Simulation summary

Q: What does G0W0@ωB97X-D3(BJ)//ωB97X-D3(BJ) give for gaseous Cu(Me-amd)2 (name: bis(N,N'-dimethylacetamidinato)copper) (remark: not checked against measurements)?
A: The binding energy of the occupied level numbered 13 from the HOMO, degenerate sets counted once is 11.0 eV, the binding energy of the occupied level numbered 14 from the HOMO, degenerate sets counted once is 11.1 eV, the binding energy of the occupied level numbered 15 from the HOMO, degenerate sets counted once is 11.1 eV, the binding energy of the occupied level numbered 16 from the HOMO, degenerate sets counted once is 11.3 eV, the binding energy of the occupied level numbered 17 from the HOMO, degenerate sets counted once is 11.6 eV and the binding energy of the occupied level numbered 18 from the HOMO, degenerate sets counted once is 11.6 eV.

Q: What does G0W0@ωB97X-D3(BJ)//ωB97X-D3(BJ) give for gaseous TiCl2(NEt2) (name: dichloro(diethylamido)titanium) (remark: not checked against measurements)?
A: The binding energy of the occupied level numbered 13 from the HOMO, degenerate sets counted once is 14.9 eV, the binding energy of the occupied level numbered 14 from the HOMO, degenerate sets counted once is 16.6 eV, the binding energy of the occupied level numbered 15 from the HOMO, degenerate sets counted once is 16.9 eV, the binding energy of the occupied level numbered 16 from the HOMO, degenerate sets counted once is 19.2 eV, the binding energy of the occupied level numbered 17 from the HOMO, degenerate sets counted once is 21.4 eV and the binding energy of the occupied level numbered 18 from the HOMO, degenerate sets counted once is 23.3 eV.

Q: What does G0W0@ωB97X-D3(BJ)//ωB97X-D3(BJ) give for gaseous CrO2(NMe2)2 (name: bis(dimethylamido)dioxochromium) (remark: not checked against measurements)?
A: The binding energy of the occupied level numbered 13 from the HOMO, degenerate sets counted once is 14.2 eV, the binding energy of the occupied level numbered 14 from the HOMO, degenerate sets counted once is 15.6 eV, the binding energy of the occupied level numbered 15 from the HOMO, degenerate sets counted once is 15.8 eV, the binding energy of the occupied level numbered 16 from the HOMO, degenerate sets counted once is 16.1 eV, the binding energy of the occupied level numbered 17 from the HOMO, degenerate sets counted once is 16.3 eV and the binding energy of the occupied level numbered 18 from the HOMO, degenerate sets counted once is 20.4 eV.

Q: What does G0W0@ωB97X-D3(BJ)//ωB97X-D3(BJ) give for gaseous SiH2(NSi2H6) (name: (disilylamido)dihydridosilicon) (remark: not checked against measurements)?
A: The binding energy of the occupied level numbered 13 from the HOMO, degenerate sets counted once is 26.1 eV.